DFT results

| compound | system | method | remark | result |
|---|---|---|---|---|
| Zn_In-substituted γ-InSe (R3m) at an Zn fraction of 6.25% on the In site, 1.1×10²¹ cm⁻³ | bulk, neutral dopants in a periodic supercell, site with 3 Se and 1 In neighbors below the layer midplane (along z), pristine r2SCAN+rVV10 lattice constants, 3m site symmetry, SOC neglected | TASK on r2SCAN+rVV10 geometries | not checked against measurements; another form is close in energy, and other methods may prefer it | magnetic moment per dopant atom 0.27 μB; μ(Zn) 0.01 μB; magnetic moment on the neighbours of Zn 0.08 μB |
| 3C-SiC:Cd (F-43m, 1.56% of Si sites, [Cd] = 7.6×10²⁰ cm⁻³) | neutral dopants on a regular lattice, r2SCAN cell of the dopant-free crystal, SOC off | r2SCAN meta-GGA | not checked against measurements | magnetic moment per dopant atom 2 μB; μ(Cd) 0.19 μB; magnetic moment on the neighbours of Cd 0.67 μB |